Calculated properties

Calculations on the reaction Ir(cod)(Cp)* → Ir(cod)* + (Cp)* on Ir(111) (cod: 1,5-cyclooctadiene) with r2SCAN+rVV10//rev-vdW-DF2 (remark: the same calculation in rev-vdW-DF2 missed its lab check; the saddle is mainly another motion than the bond's breaking) yield an activation barrier relative to the adsorbed reactant of 1.08 eV and an apparent activation energy relative to the gas-phase reactant of -0.48 eV.
With rev-vdW-DF2, we obtain for *SiF₄ → *SiF₃ + *F on Mo₃Si(110) (Si-terminated) (remark: this method missed its lab check) an activation barrier relative to the adsorbed reactant of 0.65 eV and an apparent activation energy relative to the gas-phase reactant of 0.43 eV.
With optB88-vdW//rev-vdW-DF2, we obtain for the reaction Al(Me-amd)(CH3)2* → Al(CH3)2* + Me-amd* on Ru(10-11) (Me-amd: N,N'-dimethylacetamidinate) (remark: the same calculation in rev-vdW-DF2 missed its lab check) an activation barrier relative to the adsorbed reactant of 0.41 eV and an apparent activation energy relative to the gas-phase reactant of -2.52 eV.
With r2SCAN+rVV10//rev-vdW-DF2, we obtain for the dissociation of Al(N(CH₃)₂)2Cl* into Al(N(CH₃)₂)2* and Cl* on Al/Rh-terminated RhAl(110) (remark: the same calculation in rev-vdW-DF2 missed its lab check) an activation barrier relative to the adsorbed reactant of 0.50 eV and an apparent activation energy relative to the gas-phase reactant of -2.44 eV.
With r2SCAN+rVV10//rev-vdW-DF2, we obtain for the reaction AlH3* → AlH2* + H* on Mo(110) (remark: the same calculation in rev-vdW-DF2 missed its lab check) an activation barrier relative to the adsorbed reactant of 0.29 eV and an apparent activation energy relative to the gas-phase reactant of -3.24 eV.
With RPBE//rev-vdW-DF2, we obtain for the decomposition of CH₃CH* into CH₂CH* and H* over Ni/Si-terminated NiSi(010) (lattice constants ordered b < a < c) (remark: the barrier may be too low, as DFT didn't follow the whole path) an activation barrier relative to the adsorbed reactant of 1.27 eV.
Calculations on C₂H₅* ⟶ CH₃CH* + H* at the Si-terminated (011) facet of PtSi (lattice constants b < a < c) with RPBE//rev-vdW-DF2 yield an activation barrier relative to the adsorbed reactant of 1.98 eV.
With RPBE//rev-vdW-DF2, we obtain for the reaction Mo(HCl)(NH2)Cl3* → Mo(NH2)Cl3* + HCl* on Mo/N-terminated β-Mo2N(001) (remark: the top lies below the separated reactants or products) an activation barrier relative to the adsorbed reactant of -0.02 eV.
With rev-vdW-DF2, we obtain for dissociation of adsorbed MoI₃ into MoI₂* and I* on Si-terminated t-MoSi₂(112) (tetragonal) (remark: this method missed its lab check) an activation barrier relative to the adsorbed reactant of 0.01 eV.
Calculations on the dissociation of adsorbed Al(C₂H₅)Cl into adsorbed AlCl and C₂H₅ on the Al-terminated RuAl(100) surface with r2SCAN+rVV10//rev-vdW-DF2 (remark: the same calculation in rev-vdW-DF2 missed its lab check) yield an activation barrier relative to the adsorbed reactant of 0.96 eV.
Calculations on SiO* → O* + Si* on Rh(211) with optB88-vdW//rev-vdW-DF2 (remark: the same calculation in rev-vdW-DF2 missed its lab check) yield an activation barrier relative to the adsorbed reactant of 1.29 eV and an apparent activation energy relative to the gas-phase reactant of -2.48 eV.
With RPBE//rev-vdW-DF2, we obtain for dissociation of adsorbed HCN into CN* and H* on Si-terminated t-WSi₂(112) (tetragonal) (remark: the surface itself rearranges) an activation barrier relative to the adsorbed reactant of 1.10 eV.
Calculations on *CH₃NH → *CH₃N + *H on NiSi₂(111) (Si-terminated) with RPBE//rev-vdW-DF2 yield an activation barrier relative to the adsorbed reactant of 1.81 eV.
Calculations on SiHF₂* dissociation into SiHF* and F* on the Si-terminated C49-TiSi₂(021) surface (a < c < b) with rev-vdW-DF2 (remark: this method missed its lab check) yield an activation barrier relative to the adsorbed reactant of 0.74 eV.
With r2SCAN+rVV10//rev-vdW-DF2, we obtain for *C₂H₅ → *C₂H₄ + *H over Pt(111) (remark: the same calculation in rev-vdW-DF2 missed its lab check) an activation barrier relative to the adsorbed reactant of 0.56 eV.
Calculations on the bond-breaking step that turns adsorbed SiI₃CH₂CHCH₂ into adsorbed SiI₂CH₂CHCH₂ plus iodine adatom on Co/Si-terminated CoSi(100) with RPBE//rev-vdW-DF2 yield an activation barrier relative to the adsorbed reactant of 0.25 eV and an apparent activation energy relative to the gas-phase reactant of -0.28 eV.
With RPBE//rev-vdW-DF2, we obtain for the reaction SiHBr2* → SiBr2* + H* on Si-terminated ZrSi2(021) (axes c < a < b) an activation barrier relative to the adsorbed reactant of 0.46 eV.
With optB88-vdW//rev-vdW-DF2, we obtain for the reaction CH3CHCH3* → CH3CHCH2* + H* on Al-terminated γ-TiAl(110) (remark: the same calculation in rev-vdW-DF2 missed its lab check) an activation barrier relative to the adsorbed reactant of 1.01 eV.
With r2SCAN+rVV10//rev-vdW-DF2, we obtain for the reaction HN(CH3)2* → N(CH3)2* + H* on Si-terminated TiSi(210) (axes b < c < a) (remark: the same calculation in rev-vdW-DF2 missed its lab check) an activation barrier relative to the adsorbed reactant of 1.22 eV and an apparent activation energy relative to the gas-phase reactant of -0.28 eV.
With RPBE//rev-vdW-DF2, we obtain for the bond-breaking step that turns adsorbed HfNBr₂ into adsorbed HfNBr plus bromine adatom on Hf/N-terminated HfN(100) (remark: the program warned about an electronic state) an activation barrier relative to the adsorbed reactant of 0.88 eV.
Calculations on the ring-opening step cyclo[CCHCH(O)CHCH]* -> CHCH(O)CHCHC* on the W(110) surface with rev-vdW-DF2 (remark: this method missed its lab check) yield an activation barrier relative to the adsorbed reactant of 0.44 eV.
Calculations on SiF₂I* ⟶ SiFI* + F* at the Ni-terminated (100) facet of δ-phase Ni₂Si (lattice constants b < a < c) with optB88-vdW//rev-vdW-DF2 (remark: the same calculation in rev-vdW-DF2 missed its lab check; a bond is so stretched that an adsorbate may be little more than its pieces) yield an activation barrier relative to the adsorbed reactant of 1.17 eV.